r2SCAN meta-GGA gives an O vacancy with added NH near the interface of SiO2 on relaxed Si0.25Ge0.75(001) (within non-crystalline SiO2, 0.0 Å from interface no. 1) (remark: one site in one model; the passivant doesn't stay bonded at the defect; its rebonding leaves an atom further out short of a bond; not checked against measurements) an energy released on binding a free NH radical (positive if bound), charge -1 throughout of 5.81 eV and an energy released on binding a free NH radical (positive if bound), charge -2 throughout of 6.44 eV.
HISS predicts that an O vacancy with added NH near the a-ZrO2/a-Al2O3 interface (within non-crystalline Al2O3, 0.1 Å from interface no. 1) (remark: one site in one model; includes a wider rearrangement of the stack; a lower structure may be missing; not checked against measurements) has an energy released on binding a free NH radical (positive if bound), charge +2 throughout of 1.83 eV, a NH binding energy Eb (free-radical reference, EF at the a-ZrO2 VBM, positive = bound) of 1.83 eV and a BE vs. free NH radical (mid-gap EF in a-ZrO2, positive = bound) of 3.45 eV.